Compound & Space group & Case & Functional & DOS within ~0.2 eV of EF [states/eV per atom] \\
\hline
orthorhombic Ag2 Au1 Cu5 & Amm2, #38 & at 10 gigapascals & DFT-PBEsol & 0.274 \\